{"compound": "an O vacancy near the interface of amorphous Al2O3 on amorphous In3GaZn2O8", "system": "1.4 Å into the amorphous Al2O3 from interface 2, total charge +2, reaction: H in the O vacancy + H on a nearby anion → the vacancy + H2", "method": "r2SCAN meta-GGA", "remark": "one path at one site in one model; the reactants have a lower arrangement; the products have a lower arrangement; only H's modes are counted, with one too many at the saddle; not checked against measurements", "ΔZPE of the forward barrier for H [eV]": -0.107, "change in forward barrier height due to zero-point energy, deuterated [eV]": -0.076, "zero-point energy correction to the reverse barrier for hydrogen [eV]": 0.017, "zero-point vibrational energy correction to the reverse activation barrier, deuterium isotope [eV]": 0.012, "reaction-energy shift from zero-point motion for ¹H [eV]": -0.124, "ZPE correction to the reaction energy (D) [eV]": -0.088}
{"compound": "gaseous RuCl3(NH2)⁺", "system": "cation of: amidotrichlororuthenium", "method": "ωB97M-V//ωB97X-D3(BJ)", "lowest-energy spin multiplicity": 2}
{"compound": "OH-containing amorphous SiO2 (OH/Si molar ratio 1/6, cell composition Si36O75H6)", "system": "reaction Si-OH + H2O → Si-OH + H2O of one molecule with one Si-OH bond, at one 1.61 Å bond selected for a low transition-state energy, attacked Si coordinated by 4 O, leaving O by 1 H and 1 Si, Si–O–H angle 120°", "method": "r2SCAN on r2SCAN+rVV10 geometries", "remark": "not checked against measurements; the glass is a bond-switching model", "energy of the unreacted molecule adjacent to the bond vs. the isolated molecule and guest-free glass [eV]": -0.66}
{"compound": "Si-N cleavage reaction in silicon nitride wet etching by aqueous H2F3⁻ (model cluster Si(OH)3-N(SiH3)2)", "system": "associative pathway, 3 additional explicit waters, etchant concentration 1 mol/L", "method": "ωB97M-V/SMD//B3LYP-D4", "remark": "this method missed its lab check", "Gibbs free energy of the product complex relative to the separated reactants at 25 °C [kJ mol⁻¹]": -26.7}
{"compound": "elementary step SiH2F* + * → SiHF* + H* on CoSi2(111) with Si termination", "method": "rev-vdW-DF2", "remark": "this method missed its lab check", "reaction barrier measured from the adsorbed reactant [eV]": 0.17}
{"compound": "α-cristobalite SiO2(101) with 4.9 single silanols per nm²", "system": "reaction O-AlMe2* + NH2 → O-AlMe(CH2)* + NH3 (hydrogen abstraction by a radical; following O-H* + AlMe3 → O-AlMe2* + CH4; the grafted Al is bonded to one O and one OH of the surface), 1.63 nm² cell", "method": "r2SCAN+rVV10", "ΔZPE (adsorbed reactants → transition state) [eV]": -0.08, "vibrational zero-point contribution to the saddle-point energy relative to the reactants at infinite separation [eV]": 0.02, "zero-point energy correction to the reaction energy (separated reactants to separated products) [eV]": 0.06}
{"compound": "gaseous NbMe2", "system": "name: dimethylniobium", "method": "ωB97M-V//ωB97X-D3(BJ)", "lowest-energy spin multiplicity": 4}
{"compound": "gas-phase negative ion formation via e⁻ + C2F5I → CF2ICF2 + F⁻", "system": "parent molecule: pentafluoroiodoethane", "method": "B2GP-PLYP-D3(BJ)//ωB97X-D3(BJ)", "remark": "not checked against measurements", "thermochemical threshold at 0 K [eV]": 1.76}
{"compound": "bare (100) face of TiN", "system": "bis(cyclopentadienyl)dihydridomolybdenum adsorbed on a full inhibitor layer of aniline (bound by aniline → C6H6N* + ½ H2; 4.5 per nm²), 1.78 nm² slab cell, gas phase at 10 Pa", "method": "transition-state theory on optB88-vdW//r2SCAN+rVV10", "remark": "not checked against measurements; its electronic state is in doubt; with estimated vibrations", "lg θeq for molecular adsorption at 250 °C, with no reactions considered": -7.7}
{"compound": "epitaxial Au strained to the in-plane lattice of W(110)", "method": "RPBE", "remark": "the same calculation in r2SCAN+rVV10 missed its lab check on wetting", "ΔE per atom for adding monolayer 1 from unstrained bulk metal (< 0 for wetting) [eV]": -0.61, "energy cost per atom of growing monolayer 2 from strain-free bulk metal [eV]": -0.07, "energy cost per atom of growing monolayer 3 from strain-free bulk metal [eV]": 0.04, "Δγ for the first monolayer, bulk-metal reference [J/m²]": -1.35, "average energy per atom to desorb the whole first monolayer as free atoms [eV]": 3.07, "energy cost per atom of placing the first monolayer in the second layer, with the substrate's top layer above it [eV]": 1.70}
{"compound": "Si", "system": "Au_Si-H_i complex, net magnetization 1 μB (q = -1), 0 μB (q = -2)", "method": "DD-r2SCAN", "remark": "such values missed their lab check", "vertical photoionization energy for electron emission from charge state -2 [eV]": 0.27, "vertical emission energy for radiative hole capture at charge state -2 [eV]": 0.88}
{"compound": "dissociative electron ionisation of an isolated CF3CH2CH3 molecule into CF3CH2CH2⁺, atomic hydrogen and 2 outgoing electrons", "system": "parent molecule: 1,1,1-trifluoropropane", "method": "r2SCAN-D4//ωB97X-D3(BJ)", "thermochemical threshold at 0 K [eV]": 13.03}
{"compound": "gas-phase reaction ZnMe(OH) → ZnMe + OH", "method": "a collision-limit estimate on CCSD(T)//PBE0-D3(BJ)", "remark": "not checked against measurements", "log10 of the upper-bound first-order rate constant (s⁻¹) in the high-pressure limit at 200 °C": -31.5, "log10 of the upper-bound first-order rate constant (s⁻¹) in the high-pressure limit at 300 °C": -23.1, "log10 of the upper-bound first-order rate constant (s⁻¹) in the high-pressure limit at 400 °C": -17.1}
{"compound": "gas-phase reaction [B(SiH3)3]2 → 2 B(SiH3)3", "method": "r2SCAN-D4//PBE0-D3(BJ)", "remark": "not checked against measurements", "dissociation enthalpy at 298 K [kJ mol⁻¹]": 232.5}
{"compound": "the aqueous cleavage of the Ga-N bond of [Ga(OH)3-NH2]⁻ (a cluster model of GaN in an alkali) by water", "system": "3 further explicit waters, in pure water, hydrolysis", "method": "ωB97M-V/SMD//B3LYP-D4", "remark": "this method missed its lab check; includes the metal's uptake of water; the metal may hold too few waters", "G(reactant complex) − G(separated reactants) at 25 °C [kJ mol⁻¹]": -33.1, "ΔG(separated reactants → TS) at 25 °C for Ga–N rupture [kJ mol⁻¹]": -28.1, "Gibbs free energy of the product complex relative to the separated reactants at 25 °C [kJ mol⁻¹]": -39.5}
{"compound": "amorphous In-Ga-Zn oxide (In:Ga:Zn = 2:2:1)", "system": "H atom (of a hydroxyl; nearest O at 0.984 and 1.87 Å; its O has Ga at 1.94 Å (which has 4 O), In at 2.23 Å (6 O), In at 2.36 Å (6 O)) at interstitial H (charge -1; as a hydroxyl; nearest metals Ga at 2.6 Å, In at 2.6 Å, Ga at 2.6 Å, In at 2.7 Å and Ga at 3.1 Å)", "method": "HSE06 on r2SCAN geometries", "remark": "such values missed their lab check, which had only other elements; a learned potential made the glass; it may ionize in a larger cell; metals trap two of the electrons, and in HSE06 such forms are almost never as stable as charge +1", "²H quadrupole coupling C_Q (eQV_zz/h) [MHz]": 0.241, "electric-field-gradient (EFG) asymmetry η": 0.06}